Simulation summary

r2SCAN run on CrPd2Au6 [C2/m] finished: stiffness coefficient c46 = -0.7 GPa
r2SCAN run on Ti5Zn2Ga [I4/mmm] finished: mean atoms-in-molecules (AIM) basin volume for Ti = 13.4 Å3, mean atoms-in-molecules (AIM) basin volume for Zn = 18.7 Å3, mean atoms-in-molecules (AIM) basin volume for Ga = 22.5 Å3
r2SCAN+rVV10 run on C10H8Br2Cl2N2Pt [P-1] finished: calculated bandgap energy = 2.32 eV
r2SCAN+rVV10 run on Pd2K3RbAs2 [No. 6] finished: magnetization M = 0.13 Bohr magnetons per atom
r2SCAN+rVV10 shifted to the HSE06 gap run on YPbTlCl6 [No. 163] finished: ordinary refractive index at 589 nm = 1.93, refractive index n in the crystallographic c direction at λ = 589 nm = 1.88
r2SCAN+rVV10 run on ReKCl6 [No. 216] finished: mean atoms-in-molecules (AIM) charge on K = 0.89 e, mean atoms-in-molecules (AIM) charge on Re = 1.99 e, mean atoms-in-molecules (AIM) charge on Cl = -0.48 e
r2SCAN + spin-orbit coupling run on Ga2Sr3P4 [No. 15] finished: band gap Eg including spin-orbit coupling (r2SCAN) = 1.43 eV
r2SCAN run on Cu3NiY [No. 63] finished: occupation n_4d per Y atom = 2.3, mean energy of the filled yttrium 4d states measured from the Fermi level = -2.75 eV, occupation n_3d per Ni atom = 8.9, mean energy of the filled nickel 3d states measured from the Fermi level = -1.76 eV, occupation n_3d per Cu atom = 9.7, mean energy of the filled copper 3d states measured from the Fermi level = -3.24 eV